{"compound": "Rb2Ge2O3", "space_group": "I213", "method": "an optimally tuned hybrid (PBE-based, with a spin-orbit correction)", "calculated direct–fundamental bandgap difference (optimally tuned hybrid functional) [eV]": 0.01}
{"compound": "ScSeBr", "space_group": "Pmmn", "method": "an optimally tuned hybrid (PBE-based, with a spin-orbit correction)", "calculated direct–fundamental bandgap difference (optimally tuned hybrid functional) [eV]": 0.05}
{"compound": "KLaSe2", "space_group": "R-3m", "method": "an optimally tuned hybrid (PBE-based, with a spin-orbit correction)", "calculated direct–fundamental bandgap difference (optimally tuned hybrid functional) [eV]": 0.46}
{"compound": "KHPO3F", "space_group": "P21/c", "method": "an optimally tuned hybrid (PBE-based)", "calculated direct–fundamental bandgap difference (optimally tuned hybrid functional) [eV]": 0.09, "tuned short-range Fock exchange fraction α [%]": 38.8, "spatial spread of the Wannier orbital on which the hybrid functional is tuned [Å²]": 1.02}